Calculated properties

We ran HSE06-D3(BJ)//r²SCAN+rVV10 on the reaction C8H11O2Si* + H2O → C8H12O3Si + H* at a full inhibitor layer of trimethoxy(phenyl)silane (bound by SiPh(OMe)3 + H* → SiC8H11O2* + CH4O; 2.5 per nm²) on amorphous HfO2 with 6.7 OH per nm² (1.19 nm² cell) (remark: r2SCAN+rVV10 missed its lab check on layers' densities and losses; a higher saddle may lie on the way; one patch of a glass that a learned potential made) and found that its activation barrier (from the adsorbed state) is 1.53 eV and its transition-state energy (relative to the separated reactants) is 0.91 eV.
We ran transition-state theory on optB88-vdW//r²SCAN+rVV10 on the reaction Mo(CO)6 → Mo(CO)5* + CO* at a full inhibitor layer of pyridine (bound by pyridine → C5H4N* + ½ H2; 4.5 per nm²), less one molecule per cell, on clean TiN(100) (1.78 nm² cell, gas at 10 Pa) (remark: not checked against measurements; its electronic state is in doubt; the product can fall back, so it assumes a further step that takes 1 s; with estimated vibrations) and found that its log10 of the net rate per site in s⁻¹, ignoring competing reactions (150 °C) is -12.2, its log10 of the net rate per site in s⁻¹, ignoring competing reactions (250 °C) is -12.9 and its log10 of the net rate per site in s⁻¹, ignoring competing reactions (350 °C) is -13.4.
When the reaction Ru(EtCp)2 → C14H17Ru* + H* (by C-H scission; Ru(EtCp)2 = bis(ethylcyclopentadienyl)ruthenium) at a full inhibitor layer of (3-aminopropyl)triethoxysilane (bound by APTES → SiC9H22NO3* + ½ H2; 1.3 per nm²) on bare Ru(0001) slab (1.57 nm² cell, gas at 10 Pa) is calculated with transition-state theory on optB88-vdW//r²SCAN+rVV10 (remark: not checked against measurements; the inhibitors move aside, over an unknown barrier; with estimated vibrations), the Arrhenius activation energy of the reaction from the adsorbed state (250 °C) is 0.65 eV, the log10 of the rate constant of the reaction from the adsorbed state in s⁻¹ (250 °C) is 6.5, the log10 of the reverse rate constant in s⁻¹ (250 °C) is 4.8 and the log10 of the reaction probability per collision (250 °C) is -1.5.
When the reaction Mo(CO)6 → Mo(CO)5* + CO on hydroxylated SiO2(101) in the α-cristobalite phase with 4.9 single (Q³) silanol sites per nm² (1.63 nm² cell) is calculated with optB88-vdW//r²SCAN+rVV10 (remark: not checked against measurements), the reaction energy (from the separated reactants to the adsorbed products) is 0.08 eV, the reaction energy (from the separated reactants to the separated products) is 0.31 eV and the desorption energy of the gaseous product is 0.24 eV.
We ran transition-state theory on rev-vdW-DF2//r²SCAN+rVV10 on AlCl3 adsorbed on a full inhibitor layer of aniline (bound by aniline → C6H6N* + ½ H2; 2.7 per nm²) on bare W(110) (1.48 nm² cell) (remark: not checked against measurements; with estimated vibrations) and found that its Arrhenius activation energy of molecular desorption (250 °C) is 1.49 eV, its log10 of the rate constant of molecular desorption in s⁻¹ (150 °C) is -1.1, its log10 of the rate constant of molecular desorption in s⁻¹ (250 °C) is 2.3 and its log10 of the rate constant of molecular desorption in s⁻¹ (350 °C) is 4.6.